model SiOCH: methylated a-SiO₂, 2.8 Si-CH₃ nm⁻², 1.4 OH nm⁻², reaction [C4H7O2]* + Ru(tmm)(CO)3 → [C4H7O2]Ru(tmm)(CO)2* + CO (Ru(tmm)(CO)3 = tricarbonyl(trimethylenemethane)ruthenium) at a full inhibitor layer of butanoic acid (bound by nPrCOOH + OH* → C4H7O2* + H2O; 0.7 per nm²), 1.45 nm² cell, gas at 10 Pa by transition-state theory on ωB97M-V//r2SCAN+rVV10 (remark: not checked against measurements; an unconfirmed saddle; one patch of a glass that a learned potential made; the slab may have a lower form; with estimated vibrations) -> decadic logarithm of the rate coefficient in s⁻¹ for reaction out of the adsorbed state at 250 °C -5.0